Within r²SCAN+D3(BJ), Cl4SSc4Se3 [#42] (+2% equibiaxial strain in (001)) is found to have a first-shell S bond distance (max.) of 2.646 angstrom and a strain along the (001) plane normal of -1.054 %.
PbRb2S4Th [#10] was studied in PBEsol, where its atomic volume equals 29 Å³/atom.
ordered Cu2ZrSe1.5S1.5 [#8] (-1.5% equibiaxial strain in (001)) was studied in PBEsol, where its min. optical phonon freq. at Γ (imag. as negative) equals 45.39 cm⁻¹.
BiP4S4Sb3 [#1] was studied in MACE-MPA-0+D3(BJ) (machine-learned potential), where its formation energy per atom equals -0.1 eV/atom.